Simulation summary

r2SCAN meta-GGA gives Pb-doped 4H-SiC (P6₃mc, 1.56% of Si sites substituted, 7.6×10²⁰ cm⁻³) (neutral dopants repeated periodically, hexagonal (h) site with 4 C neighbors, r2SCAN lattice constants of the undoped host, site symmetry 3m) (remark: not checked against measurements; another form is close in energy, and other methods may prefer it) a mean nearest-neighbour distance of lead of 2.148 Å, a minimum nearest-neighbour distance of Pb of 2.146 Å, a max. Pb NN distance of 2.154 Å, a Pb off-centering distance of 0.01 Å, an average first-shell distance around the replaced atom in the undoped lattice of 1.888 Å and a mean stress-free linear lattice strain of 0.317 %.